Calculated properties

OH-terminated amorphous Al2O3 (7.2 OH nm⁻²), MoO2Cl2 adsorbed on a full inhibitor layer of butyltrihydroxysilane (bound by Si(nBu)(OH)3 + OH* → SiC4H11O3* + H2O; 3.6 per nm²), 1.11 nm² cell / transition-state theory on ωB97M-V//r2SCAN+rVV10 (remark: not checked against measurements; one patch of a glass that a learned potential made; the slab has a lower form; with estimated vibrations) / Arrhenius activation energy for molecular desorption (400 °C): 0.93 eV / 250 °C rate constant for desorption as the intact molecule, as log10(k/s⁻¹): 8.3 / 400 °C rate constant for desorption as the intact molecule, as log10(k/s⁻¹): 10.3 / 550 °C rate constant for desorption as the intact molecule, as log10(k/s⁻¹): 11.6
amorphous HfO2 with 6.7 OH per nm², HfI4 adsorbed on a full inhibitor layer of butanethiol (bound by BuSH + OH* → C4H9S* + H2O; 3.3 per nm²), 1.19 nm² cell / transition-state theory on rev-vdW-DF2//r2SCAN+rVV10 (remark: not checked against measurements; one patch of a glass that a learned potential made; with estimated vibrations) / Arrhenius activation energy for molecular desorption (250 °C): 0.97 eV / 150 °C rate constant for desorption as the intact molecule, as log10(k/s⁻¹): 7.3 / 250 °C rate constant for desorption as the intact molecule, as log10(k/s⁻¹): 9.5 / 350 °C rate constant for desorption as the intact molecule, as log10(k/s⁻¹): 11.0